First-principles data

compound	symmetry	system	functional	average outward displacement of the defect's nearest neighbors [angstrom]	largest displacement magnitude among host-lattice atoms [angstrom]
ordered Ga<sub>0.75</sub>Al<sub>0.25</sub>As	P1, triclinic	neutral arsenic-on-gallium antisite (site 2 of 3), in-plane biaxial strain of +1%, (001) orientation (pseudocubic {311}), 32-atom simulation cell	DFT-PBEsol	0.132	0.180
Pb4CdSTe4	Cm	neutral Cd-on-Pb antisite (site 1 of 4), 30-atom cell	DFT (r2SCAN)	-0.172	0.237
ScAlN2	R-3m	neutral Sc vacancy, 28-atom cell	DFT-PBEsol	0.085	0.090
SiO2	Pna21	neutral O vacancy (site 1 of 2), 24-atom cell	DFT-PBE	-0.300	0.677
BiSb<sub>3</sub>Se<sub>2</sub>Te<sub>4</sub>	Cm, monoclinic	neutral antimony-on-selenium antisite (6-fold site), 30-atom simulation cell	PBE+D3(BJ)	0.036	0.096
Sc2InN3	Immm	neutral Sc-on-In antisite, 30-atom cell	DFT-PBEsol	-0.059	0.082
Sc<sub>2</sub>YN<sub>3</sub>	P-3m1, trigonal	neutral scandium-site vacancy (site 2 of 3), 36-atom simulation cell	DFT-PBE	0.169	0.171
InSbSeTe<sub>2</sub>	Cm, monoclinic	neutral tellurium-on-selenium antisite (3-fold site), 30-atom simulation cell	PBE+D3(BJ)	0.074	0.081
ordered Si<sub>0.5</sub>Ge<sub>0.125</sub>Sn<sub>0.375</sub>	R3m, rhombohedral	neutral tin-on-silicon antisite (next to 4 Si), 32-atom simulation cell	DFT-PBEsol	0.159	0.167
Al<sub>6</sub>NiRu	P-6m2, hexagonal	neutral aluminum-site vacancy (next to 3 Ru), 32-atom simulation cell	DFT (LDA)	-0.019	0.098
NbRuSr<sub>2</sub>O<sub>6</sub>	I4/m, tetragonal	neutral strontium-site vacancy, 30-atom simulation cell	DFT-PBE	0.038	0.267
ScSi2NbO8	I-4m2	neutral Nb-on-Si antisite (site 2 of 2), 36-atom cell	DFT-PBEsol	0.169	0.181